Calculated properties

| Compound | Space group | Functional | Formation energy per atom [eV atom⁻¹] |
|---|---|---|---|
| Co7Al | Fm-3m | PBEsol | -0.07 |
| tetragonal MgZn3Zr4Rh4 | I4mm | r2SCAN | -0.54 |
| tetragonal Rb2CdF2I2 | I4/mmm | SevenNet-0 (machine-learned potential) | -1.86 |
| monoclinic PbTi4O9 | C2 | PBEsol | -2.81 |
| tetragonal TaVGe | P4/nmm | r2SCAN+rVV10 | -0.45 |
| tetragonal LuZr3 | P4/mmm | AM05 | 0.07 |
| triclinic CuCd2As2O8 | P-1 | r2SCAN+D3(BJ) | -1.34 |
| SrCa2PbTeSe3 | Pm | PET-OMAD-S (machine-learned potential) | -1.56 |